Task: estimate the PBE+D3 result for beta-quartz silica (remark: doubtful: it includes the strain energy of another functional's geometry).
Answer: ΔE (vs. I4/mmm phase) -23.59 meV/atom

Task: estimate the PBE+D2 result for orthorhombic niobium pentoxide (#55) (remark: doubtful: it includes the strain energy of another functional's geometry).
Answer: ΔE (vs. I4/mmm phase) -85.47 meV/atom